DFT results

tetragonal Zn2Cu (space group P4/nmm) (-3.6% biaxial strain in the (001) plane, other dimensions held) was studied in HISS, where its calculated bandgap equals 0.00 eV.
tetragonal KCaSb (space group P4/nmm) was studied in PET-MAD-S 1.6 (machine-learned potential), where its frequency of the lowest Γ-point optical mode (negative values denote imaginary frequencies) equals 58.20 cm-1.
Within r2SCAN+rVV10, tetragonal Ru2NiAl3 (space group P4/mmm) is found to have an electronic DOS in a window of about ±0.2 eV centered on the Fermi energy of 0.529 states/eV per atom.
Within optPBE-vdW, CaV2O6 (space group C2/m) is found to have a calculated minimum direct energy gap of 2.692 eV.
Within HSE06, cubic Fr2KYBr6 (space group Fm-3m) is found to have an effective mass of electrons of 0.34 m_e.
Within LAK, tetragonal Cs5AuO2Se (space group P4/mmm) (remark: doubtful) is found to have a harmonic mean of the directional hole effective masses of 1.956 m_e.
orthorhombic Sc3B4 (space group Immm) was studied in LDA, where its electronic DOS in a window of about ±0.2 eV centered on the Fermi energy equals 0.564 states/eV per atom.
rhombohedral Ge3Si5 (space group R3m) (-1.6% uniaxial strain along [0001]) was studied in Tersoff (force field), where its E_strain equals 2.758 meV per atom and its uniaxial stress (tension positive) equals -2.636 GPa.
Within HSE06, CoGe2 (space group Pnnm) (remark: without LO-TO splitting) is found to have an ω_max(Γ) of 317 cm-1.
trigonal InSnO3 (space group P-31m) was studied in rVV10, where its calculated minimum direct energy gap equals 0.877 eV.
Within PBEsol, orthorhombic aluminum tetraoxycarbide (space group Cmc21) (+2.25% uniaxial strain along [001], other dimensions held) is found to have a calculated bandgap of 3.61 eV.
Within evGW0@r2SCAN, tetragonal SrHfN2 (space group P4/nmm) is found to have a calculated minimum direct energy gap of 2.753 eV.